Calculated properties

Formula & System & Theory & Remark & Result \\
\hline
bare W(100) & one impact of a neutral 8 eV He atom, incident along the normal, on a line that passes 1.41 Å from W at the top and 1.74 Å from W at the top, slab at 0 K, depths below the host's highest atom, negative above it & r2SCAN molecular dynamics & the total energy wasn't well conserved; one trajectory, not a mean & ΔPE at 24.2 fs 6.82 eV; ΔPE at 27.3 fs 4.86 eV; ΔPE at 36.1 fs 1.28 eV; ΔPE at 39.7 fs 0.64 eV; ΔPE at 43.2 fs 0.39 eV; ΔPE at 50 fs 0.34 eV \\
(100)-oriented silicon with 10.2 × 10¹⁴ chlorine atoms/cm² added to its bare p(2×2) asymmetric-dimer surface & one impact of a neutral 25 eV Ar atom, incident along the normal, on a line that passes 1.55 Å from Cl 0.7 Å below the top and 1.81 Å from Cl 1.9 Å below the top, slab at 0 K, depths below the host's highest atom, negative above it & r2SCAN molecular dynamics & one trajectory, not a mean & ΔPE at 40.9 fs 7.10 eV; ΔPE at 90.7 fs 10.68 eV; ΔPE at 196.8 fs 12.92 eV; ΔPE at 340.8 fs 10.62 eV; ΔPE at 445.8 fs 8.40 eV; ΔPE at 487.8 fs 7.94 eV \\
bare Pt(111) & one impact of a neutral 14.3 eV Xe atom, incident at 45° from the normal, on a line that passes 1.84 Å from Pt at the top and 1.91 Å from Pt at the top, slab at 0 K, depths below the host's highest atom, negative above it & r2SCAN molecular dynamics & one trajectory, not a mean & ΔPE at 1.3 fs -0.06 eV; ΔPE at 16.5 fs -0.10 eV; ΔPE at 30.6 fs -0.11 eV; ΔPE at 44.8 fs 0.01 eV; ΔPE at 59 fs 0.50 eV; ΔPE at 73.8 fs 2.30 eV \\
free sheet of graphene & one impact of a neutral 35 eV Ar atom, incident at 90° to the surface plane, undeflected path 1.10 Å from one C and 1.11 Å from a second, both in the topmost layer, target temperature 0 K, depth increasing inward from the highest host atom & r2SCAN molecular dynamics & one trajectory, not a mean & ΔPE at 62.1 fs 18.08 eV; ΔPE at 86.9 fs 16.40 eV; ΔPE at 110.3 fs 14.48 eV; ΔPE at 151 fs 15.27 eV \\